Relaxed structures from a DFT study of Ru(Me-amd)2(CO)2 adsorbed on Ru(0001) precovered with 13.2 Al per nm²

They can include metastable forms and reference structures, such as a clean host or a free molecule. Learned potentials proposed many of the starting structures, and made any amorphous part.

A slab (Al21C10H18N4O2Ru101), relaxed in rev-vdW-DF2 with the first 50 atoms held:
156
Lattice="13.5531 0 0 -6.7765 11.7373 0 0 0 30" pbc="T T F"
Ru 0 1.565 6
Ru 2.711 1.565 6
Ru 5.421 1.565 6
Ru 8.132 1.565 6
Ru 10.842 1.565 6
Ru -1.355 3.912 6
Ru 1.355 3.912 6
Ru 4.066 3.912 6
Ru 6.777 3.912 6
Ru 9.487 3.912 6
Ru -2.711 6.26 6
Ru 0 6.26 6
Ru 2.711 6.26 6
Ru 5.421 6.26 6
Ru 8.132 6.26 6
Ru -4.066 8.607 6
Ru -1.355 8.607 6
Ru 1.355 8.607 6
Ru 4.066 8.607 6
Ru 6.776 8.607 6
Ru -5.421 10.955 6
Ru -2.711 10.955 6
Ru 0 10.955 6
Ru 2.711 10.955 6
Ru 5.421 10.955 6
Ru 1.355 0.782 8.138
Ru 4.066 0.782 8.138
Ru 6.777 0.782 8.138
Ru 9.487 0.782 8.138
Ru 12.198 0.782 8.138
Ru 0 3.13 8.138
Ru 2.711 3.13 8.138
Ru 5.421 3.13 8.138
Ru 8.132 3.13 8.138
Ru 10.843 3.13 8.138
Ru -1.355 5.477 8.138
Ru 1.355 5.477 8.138
Ru 4.066 5.477 8.138
Ru 6.777 5.477 8.138
Ru 9.487 5.477 8.138
Ru -2.711 7.825 8.138
Ru 0 7.825 8.138
Ru 2.711 7.825 8.138
Ru 5.421 7.825 8.138
Ru 8.132 7.825 8.138
Ru -4.066 10.172 8.138
Ru -1.355 10.172 8.138
Ru 1.355 10.172 8.138
Ru 4.066 10.172 8.138
Ru 6.777 10.172 8.138
Ru 2.712 1.565 10.248
Ru 5.423 1.566 10.249
Ru 8.132 1.551 10.232
Ru 10.842 1.566 10.248
Ru -1.349 3.912 10.243
Ru 4.067 3.913 10.24
Ru -2.712 6.261 10.232
Ru 0.01 6.262 10.246
Ru 2.709 6.261 10.249
Ru -4.062 8.605 10.247
Ru -1.353 8.608 10.249
Ru 1.358 8.602 10.238
Ru 6.779 8.605 10.245
Ru -5.422 10.953 10.244
Ru -2.709 10.954 10.247
Ru 0.001 10.953 10.238
Ru 2.717 10.955 10.239
Ru 5.421 10.958 10.246
Ru -0.002 1.569 10.254
Ru 1.355 3.909 10.257
Ru 6.771 3.919 10.253
Ru 9.486 3.922 10.251
Ru 5.422 6.261 10.256
Ru 8.13 6.255 10.268
Ru 4.067 8.607 10.252
Ru 8.14 3.107 12.314
Ru 1.355 0.781 12.377
Ru 4.069 0.78 12.379
Ru 6.783 0.778 12.38
Ru 9.487 0.787 12.38
Ru 12.199 0.788 12.387
Ru 0.001 3.131 12.371
Ru 2.72 3.129 12.368
Ru 5.414 3.139 12.376
Ru 10.848 3.15 12.384
Ru -1.357 5.483 12.361
Ru 1.364 5.467 12.395
Ru 4.069 5.465 12.365
Ru 9.518 5.469 12.38
Ru -2.704 7.803 12.36
Ru -0.002 7.819 12.391
Ru 2.718 7.82 12.388
Ru 5.438 7.828 12.375
Ru 8.134 7.826 12.381
Ru -4.065 10.158 12.378
Ru -1.353 10.16 12.386
Ru 1.36 10.169 12.38
Ru 4.076 10.168 12.388
Ru 6.776 10.164 12.359
Ru 6.761 5.487 12.516
Al 8.157 4.528 14.327
Al 5.423 1.695 14.43
Al -2.516 4.728 14.443
Al -4.092 8.375 14.434
Al 4.184 8.522 14.445
Al -0.027 1.637 14.48
Al 2.72 1.605 14.468
Al 8.133 1.72 14.461
Al 10.845 1.736 14.464
Al 1.374 3.874 14.475
Al 5.28 4.642 14.467
Al -0.084 6.138 14.467
Al 2.831 6.155 14.46
Al 6.827 7.205 14.458
Al -1.427 8.5 14.492
Al 1.365 8.563 14.475
Al -5.452 10.872 14.453
Al -2.745 10.929 14.487
Al 5.469 10.932 14.477
Al -0.006 10.971 14.479
Al 2.732 10.989 14.478
O 10.272 5.046 16.136
C 8.974 5.058 16.073
N 5.674 4.858 16.449
N 6.663 7.001 16.466
H 7.691 8.806 16.771
H 5.231 2.851 16.87
H 5.924 8.961 16.944
H 3.833 3.934 17.077
C 5.791 6.098 17.057
C 4.923 3.844 17.228
C 6.788 8.31 17.156
H 9.589 2.512 17.306
H 4.025 7.16 17.418
Ru 7.797 5.363 17.593
C 4.756 6.587 18.026
H 6.905 8.184 18.24
H 5.171 3.91 18.296
C 9.458 2.754 18.372
N 8.307 3.607 18.541
H 4.225 5.77 18.519
C 9.038 6.365 18.478
H 10.391 3.236 18.721
H 5.159 7.259 18.79
H 9.333 1.802 18.912
O -3.755 7.041 19.042
C 7.625 3.745 19.688
N 6.846 4.813 19.662
H 7.799 1.747 20.457
C 7.761 2.779 20.83
H 5.047 4.854 20.804
C 6.078 5.26 20.8
H 5.987 6.356 20.772
H 8.694 2.962 21.387
H 6.92 2.861 21.528
H 6.544 5.004 21.766

A slab (Al21C10H18N4O2Ru101), relaxed in rev-vdW-DF2 with the first 50 atoms held:
156
Lattice="13.5531 0 0 -6.7765 11.7373 0 0 0 30" pbc="T T F"
Ru 0 1.565 6
Ru 2.711 1.565 6
Ru 5.421 1.565 6
Ru 8.132 1.565 6
Ru 10.842 1.565 6
Ru -1.355 3.912 6
Ru 1.355 3.912 6
Ru 4.066 3.912 6
Ru 6.777 3.912 6
Ru 9.487 3.912 6
Ru -2.711 6.26 6
Ru 0 6.26 6
Ru 2.711 6.26 6
Ru 5.421 6.26 6
Ru 8.132 6.26 6
Ru -4.066 8.607 6
Ru -1.355 8.607 6
Ru 1.355 8.607 6
Ru 4.066 8.607 6
Ru 6.776 8.607 6
Ru -5.421 10.955 6
Ru -2.711 10.955 6
Ru 0 10.955 6
Ru 2.711 10.955 6
Ru 5.421 10.955 6
Ru 1.355 0.782 8.138
Ru 4.066 0.782 8.138
Ru 6.777 0.782 8.138
Ru 9.487 0.782 8.138
Ru 12.198 0.782 8.138
Ru 0 3.13 8.138
Ru 2.711 3.13 8.138
Ru 5.421 3.13 8.138
Ru 8.132 3.13 8.138
Ru 10.843 3.13 8.138
Ru -1.355 5.477 8.138
Ru 1.355 5.477 8.138
Ru 4.066 5.477 8.138
Ru 6.777 5.477 8.138
Ru 9.487 5.477 8.138
Ru -2.711 7.825 8.138
Ru 0 7.825 8.138
Ru 2.711 7.825 8.138
Ru 5.421 7.825 8.138
Ru 8.132 7.825 8.138
Ru -4.066 10.172 8.138
Ru -1.355 10.172 8.138
Ru 1.355 10.172 8.138
Ru 4.066 10.172 8.138
Ru 6.777 10.172 8.138
Ru 5.418 1.563 10.249
Ru 8.134 1.553 10.242
Ru 10.846 1.557 10.234
Ru -1.352 3.908 10.225
Ru 4.07 3.914 10.245
Ru 6.778 3.913 10.232
Ru 0.006 6.264 10.232
Ru 5.426 6.261 10.233
Ru 1.356 8.606 10.239
Ru 4.055 8.614 10.239
Ru -5.422 10.954 10.241
Ru -2.711 10.953 10.246
Ru 0 10.954 10.236
Ru 2.711 10.956 10.234
Ru 0.004 1.565 10.252
Ru 2.71 1.564 10.253
Ru 1.357 3.916 10.252
Ru 9.488 3.923 10.254
Ru -2.725 6.26 10.256
Ru 2.712 6.257 10.252
Ru 8.14 6.264 10.284
Ru -4.075 8.597 10.268
Ru -1.357 8.604 10.253
Ru 6.789 8.606 10.265
Ru 5.423 10.957 10.251
Ru 8.134 3.106 12.333
Ru 10.858 3.134 12.32
Ru -1.351 5.46 12.32
Ru 5.406 7.832 12.326
Ru 1.36 0.778 12.369
Ru 4.07 0.782 12.379
Ru 6.782 0.787 12.383
Ru 9.498 0.789 12.39
Ru 12.202 0.797 12.386
Ru -0.001 3.139 12.365
Ru 2.72 3.135 12.377
Ru 5.44 3.139 12.368
Ru 1.351 5.478 12.387
Ru 4.09 5.484 12.371
Ru 6.762 5.458 12.377
Ru -2.71 7.816 12.365
Ru -0.002 7.814 12.386
Ru 2.719 7.823 12.388
Ru -4.077 10.175 12.379
Ru -1.353 10.169 12.375
Ru 1.36 10.17 12.381
Ru 4.067 10.17 12.378
Ru 6.792 10.175 12.377
Ru 9.515 5.457 12.522
Ru 8.127 7.824 12.58
Al -2.441 4.514 14.422
Al 7.942 4.454 14.377
Al 6.391 6.919 14.396
Al -1.461 8.567 14.44
Al -2.83 10.909 14.437
Al 5.527 10.94 14.418
Al 2.679 1.546 14.464
Al 0.031 1.605 14.451
Al 5.424 1.648 14.487
Al 8.147 1.679 14.465
Al 10.871 1.772 14.476
Al 1.324 3.902 14.472
Al 4.211 4 14.455
Al -0.177 6.153 14.459
Al 2.77 6.227 14.475
Al -3.899 7.108 14.523
Al 1.341 8.573 14.482
Al 4.188 8.581 14.464
Al -5.466 9.546 14.467
Al -0.024 10.965 14.476
Al 2.745 10.985 14.475
O 7.678 5.055 16.101
C 7.174 6.253 16.163
N -5.31 9.384 16.456
N -3.983 7.447 16.575
H 6.814 10.895 16.736
H -5.063 11.478 16.873
H -3.071 5.611 17.021
H -1.948 6.993 17.068
C -4.304 8.679 17.107
C -5.739 10.639 17.115
H 4.412 6.566 17.153
C -2.969 6.663 17.32
H -2.459 9.597 17.533
Ru 7.534 7.422 17.655
C -3.382 9.341 18.09
C 4.44 6.999 18.163
H -5.822 10.505 18.198
H 3.517 7.59 18.286
N 5.622 7.822 18.297
H -3.127 6.727 18.403
H -3.802 10.263 18.498
C 7.824 6.056 18.819
H 4.423 6.163 18.89
H -3.106 8.684 18.922
C 5.864 8.56 19.398
O 8.068 5.202 19.573
N 7.149 8.793 19.562
H 3.878 9.317 19.706
C 4.756 9.025 20.298
H -5.964 10.655 20.513
C 7.673 9.56 20.668
H -4.811 9.334 20.789
H 5.066 9.882 20.907
H 4.442 8.215 20.977
H 7.182 9.322 21.628

A slab (Al21C10H18N4O2Ru101), relaxed in rev-vdW-DF2 with the first 50 atoms held:
156
Lattice="13.5531 0 0 -6.7765 11.7373 0 0 0 30" pbc="T T F"
Ru 0 1.565 6
Ru 2.711 1.565 6
Ru 5.421 1.565 6
Ru 8.132 1.565 6
Ru 10.842 1.565 6
Ru -1.355 3.912 6
Ru 1.355 3.912 6
Ru 4.066 3.912 6
Ru 6.777 3.912 6
Ru 9.487 3.912 6
Ru -2.711 6.26 6
Ru 0 6.26 6
Ru 2.711 6.26 6
Ru 5.421 6.26 6
Ru 8.132 6.26 6
Ru -4.066 8.607 6
Ru -1.355 8.607 6
Ru 1.355 8.607 6
Ru 4.066 8.607 6
Ru 6.776 8.607 6
Ru -5.421 10.955 6
Ru -2.711 10.955 6
Ru 0 10.955 6
Ru 2.711 10.955 6
Ru 5.421 10.955 6
Ru 1.355 0.782 8.138
Ru 4.066 0.782 8.138
Ru 6.777 0.782 8.138
Ru 9.487 0.782 8.138
Ru 12.198 0.782 8.138
Ru 0 3.13 8.138
Ru 2.711 3.13 8.138
Ru 5.421 3.13 8.138
Ru 8.132 3.13 8.138
Ru 10.843 3.13 8.138
Ru -1.355 5.477 8.138
Ru 1.355 5.477 8.138
Ru 4.066 5.477 8.138
Ru 6.777 5.477 8.138
Ru 9.487 5.477 8.138
Ru -2.711 7.825 8.138
Ru 0 7.825 8.138
Ru 2.711 7.825 8.138
Ru 5.421 7.825 8.138
Ru 8.132 7.825 8.138
Ru -4.066 10.172 8.138
Ru -1.355 10.172 8.138
Ru 1.355 10.172 8.138
Ru 4.066 10.172 8.138
Ru 6.777 10.172 8.138
Ru 5.422 1.565 10.246
Ru 8.131 1.557 10.247
Ru 10.846 1.564 10.246
Ru 4.069 3.914 10.238
Ru 6.778 3.92 10.249
Ru 9.486 3.901 10.23
Ru -2.712 6.254 10.238
Ru 2.712 6.26 10.246
Ru 5.428 6.257 10.247
Ru -4.071 8.61 10.238
Ru -1.343 8.614 10.228
Ru 4.06 8.609 10.248
Ru 6.77 8.61 10.234
Ru 2.713 10.954 10.238
Ru 5.425 10.955 10.248
Ru 0 1.563 10.251
Ru 2.711 1.567 10.25
Ru -1.355 3.916 10.253
Ru 1.357 3.912 10.25
Ru 0.002 6.26 10.25
Ru 8.123 6.255 10.278
Ru 1.353 8.605 10.256
Ru -5.417 10.952 10.255
Ru -2.709 10.956 10.251
Ru -0.002 10.952 10.255
Ru 4.079 5.48 12.35
Ru -2.696 7.83 12.318
Ru 1.361 0.774 12.383
Ru 4.072 0.792 12.379
Ru 6.774 0.782 12.392
Ru 9.495 0.782 12.384
Ru 12.203 0.781 12.382
Ru -0.003 3.134 12.382
Ru 2.729 3.138 12.379
Ru 5.432 3.135 12.35
Ru 8.134 3.132 12.365
Ru 10.84 3.133 12.36
Ru 9.5 5.434 12.376
Ru -1.368 5.481 12.37
Ru 1.368 5.474 12.379
Ru -0.005 7.82 12.411
Ru 2.716 7.817 12.396
Ru 5.432 7.819 12.361
Ru 8.12 7.85 12.383
Ru -4.062 10.156 12.375
Ru -1.361 10.165 12.414
Ru 1.358 10.169 12.397
Ru 4.076 10.171 12.386
Ru 6.785 10.159 12.364
Ru 6.758 5.469 12.466
Al -3.981 7.037 14.229
Al 8.137 1.69 14.426
Al 8.147 4.587 14.434
Al 6.725 7.157 14.429
Al 4.19 8.541 14.431
Al 0.013 1.576 14.479
Al 2.709 1.605 14.477
Al 5.445 1.681 14.49
Al 10.845 1.65 14.479
Al 1.381 3.896 14.475
Al -1.582 4.048 14.466
Al 4.386 4.097 14.454
Al -0.01 6.186 14.464
Al 2.819 6.221 14.49
Al -1.547 8.511 14.467
Al 1.341 8.579 14.507
Al -5.414 10.709 14.468
Al 5.499 10.917 14.478
Al -2.782 10.999 14.477
Al -0.033 10.961 14.507
Al 2.736 10.966 14.489
C -3.435 7.431 16.081
O -2.344 8.126 16.183
N 8.145 4.92 16.439
N 7.061 7.013 16.452
H 9.415 3.285 16.799
H 6.389 8.972 16.816
H 7.696 2.917 17.091
C 7.228 5.771 17.055
H 5.135 7.736 17.096
C 8.475 3.688 17.202
C 6.207 7.964 17.213
H -1.217 5.764 17.326
H 5.338 4.908 17.37
Ru 9.082 6.759 17.599
C 6.193 5.234 17.998
H 8.626 3.92 18.266
H 6.47 7.963 18.281
C -1.462 6.01 18.371
C -4.305 8.365 18.479
H 6.551 4.37 18.563
N -2.884 5.9 18.584
H -1.092 7.035 18.563
H 5.824 5.987 18.699
H -0.909 5.31 19.016
O -4.258 9.387 19.027
C 10.083 5.572 19.741
N 8.777 5.787 19.698
H -2.04 4.21 20.59
H 7.004 6.241 20.697
C -2.708 5.021 20.913
C 7.92 5.653 20.855
H 7.603 4.607 21.033
H -2.079 5.801 21.372
H 10.169 4.626 21.678
H 8.385 6.028 21.784

A slab (Al21C10H18N4O2Ru101), relaxed in rev-vdW-DF2 with the first 50 atoms held:
156
Lattice="13.5531 0 0 -6.7765 11.7373 0 0 0 30" pbc="T T F"
Ru 0 1.565 6
Ru 2.711 1.565 6
Ru 5.421 1.565 6
Ru 8.132 1.565 6
Ru 10.842 1.565 6
Ru -1.355 3.912 6
Ru 1.355 3.912 6
Ru 4.066 3.912 6
Ru 6.777 3.912 6
Ru 9.487 3.912 6
Ru -2.711 6.26 6
Ru 0 6.26 6
Ru 2.711 6.26 6
Ru 5.421 6.26 6
Ru 8.132 6.26 6
Ru -4.066 8.607 6
Ru -1.355 8.607 6
Ru 1.355 8.607 6
Ru 4.066 8.607 6
Ru 6.776 8.607 6
Ru -5.421 10.955 6
Ru -2.711 10.955 6
Ru 0 10.955 6
Ru 2.711 10.955 6
Ru 5.421 10.955 6
Ru 1.355 0.782 8.138
Ru 4.066 0.782 8.138
Ru 6.777 0.782 8.138
Ru 9.487 0.782 8.138
Ru 12.198 0.782 8.138
Ru 0 3.13 8.138
Ru 2.711 3.13 8.138
Ru 5.421 3.13 8.138
Ru 8.132 3.13 8.138
Ru 10.843 3.13 8.138
Ru -1.355 5.477 8.138
Ru 1.355 5.477 8.138
Ru 4.066 5.477 8.138
Ru 6.777 5.477 8.138
Ru 9.487 5.477 8.138
Ru -2.711 7.825 8.138
Ru 0 7.825 8.138
Ru 2.711 7.825 8.138
Ru 5.421 7.825 8.138
Ru 8.132 7.825 8.138
Ru -4.066 10.172 8.138
Ru -1.355 10.172 8.138
Ru 1.355 10.172 8.138
Ru 4.066 10.172 8.138
Ru 6.777 10.172 8.138
Ru 5.423 1.564 10.245
Ru 8.138 1.551 10.237
Ru 10.841 1.556 10.242
Ru -1.35 3.911 10.233
Ru 4.066 3.914 10.248
Ru 6.772 3.918 10.232
Ru -2.708 6.264 10.243
Ru 0.002 6.26 10.245
Ru 5.42 6.258 10.241
Ru -4.07 8.607 10.242
Ru -1.347 8.611 10.245
Ru 1.361 8.602 10.235
Ru 4.061 8.608 10.246
Ru 2.714 10.949 10.25
Ru -5.422 10.952 10.248
Ru -2.713 10.954 10.247
Ru 0.003 10.958 10.247
Ru -0.002 1.564 10.251
Ru 2.712 1.562 10.257
Ru 1.354 3.911 10.253
Ru 9.488 3.916 10.257
Ru 2.706 6.256 10.251
Ru 8.124 6.267 10.271
Ru 6.778 8.608 10.251
Ru 5.423 10.962 10.26
Ru 8.117 3.114 12.329
Ru -2.704 7.833 12.349
Ru 1.355 0.77 12.387
Ru 4.075 0.779 12.386
Ru 6.781 0.787 12.38
Ru 9.494 0.785 12.429
Ru 12.203 0.783 12.389
Ru -0.003 3.129 12.362
Ru 2.716 3.128 12.378
Ru 5.434 3.136 12.357
Ru 10.87 3.132 12.361
Ru -1.362 5.459 12.354
Ru 1.347 5.47 12.393
Ru 4.079 5.477 12.367
Ru 6.756 5.471 12.405
Ru 9.504 5.497 12.405
Ru 0.007 7.812 12.378
Ru 2.721 7.814 12.39
Ru 5.427 7.817 12.361
Ru 8.134 7.847 12.439
Ru -4.061 10.164 12.363
Ru -1.352 10.177 12.382
Ru 1.358 10.164 12.382
Ru 4.084 10.162 12.394
Ru 6.778 10.161 12.368
Al 8.039 4.553 14.349
Al 4.22 3.996 14.443
Al 10.871 4.601 14.424
Al 6.711 7.081 14.407
Al -3.977 7.23 14.421
Al -1.431 8.544 14.408
Al -0.013 1.609 14.483
Al 2.7 1.553 14.475
Al 5.452 1.657 14.49
Al 8.186 1.754 14.47
Al 10.832 1.766 14.499
Al 1.321 3.883 14.481
Al -0.177 6.137 14.474
Al 2.756 6.206 14.477
Al 4.203 8.524 14.459
Al 1.351 8.556 14.477
Al -5.42 10.69 14.462
Al -2.771 10.899 14.488
Al 5.485 10.932 14.505
Al 0.007 10.986 14.491
Al 2.741 10.958 14.477
O 9.487 2.438 15.7
C 9.413 3.954 15.732
N 7.08 6.578 16.268
N 9.415 6.934 16.408
H 5.2 5.647 16.453
H -2.08 7.143 16.808
C 5.833 6.339 17.03
C 8.171 6.992 17.032
H 7.208 1.665 17.136
H -3.017 8.639 17.077
H 5.249 7.264 17.177
C -3.03 7.542 17.187
Ru 8.809 4.909 17.43
H 7.919 9.006 17.607
H 8.787 1.491 17.927
H 6.053 5.873 18.002
C 7.772 1.899 18.056
C 7.923 8.017 18.108
N 7.811 3.321 18.297
H -3.102 7.281 18.251
C 10.326 4.7 18.372
H 6.947 7.875 18.578
H 7.285 1.369 18.887
O -2.209 4.565 18.93
H 8.686 8.036 18.89
C 7.437 3.899 19.442
N 7.736 5.191 19.433
H 5.969 2.513 20.173
C 6.764 3.161 20.566
C 7.739 6.008 20.624
H 6.904 6.732 20.64
H 8.672 6.591 20.673
H 7.477 2.522 21.109
H 6.309 3.857 21.279
H 7.688 5.414 21.55
